First-principles data

* Hf₅SnSb₂ (space group I4/mcm): SevenNet-l3i5 (machine-learned potential) lowest zone-center optical phonon frequency (negative if imaginary) 34.01 cm⁻¹
* CaMgCu (space group P2₁/c): PET-MAD-S 1.6 (machine-learned potential) lowest zone-center optical phonon frequency (negative if imaginary) 77.02 cm⁻¹
* ZrTi₃Nb₃ (space group P2₁/m): MACE-MPA-0 (machine-learned potential) lowest zone-center optical phonon frequency (negative if imaginary) -49.88 cm⁻¹
* YLuO₃ (space group R3̄): PBEsol lowest zone-center optical phonon frequency (negative if imaginary) 119.4 cm⁻¹
* La₃PtCu (space group C2/m): PBEsol lowest zone-center optical phonon frequency (negative if imaginary) 28.00 cm⁻¹
* IrNi₃CuAl₅ (space group P4mm): MACE-MPA-0 (machine-learned potential) lowest zone-center optical phonon frequency (negative if imaginary) 70.18 cm⁻¹
* ZrPdSi (space group P6̄2m): PBEsol lowest zone-center optical phonon frequency (negative if imaginary) 97.52 cm⁻¹
* Pt₃Cu₄ (space group C2/m): PBEsol lowest zone-center optical phonon frequency (negative if imaginary) 76.65 cm⁻¹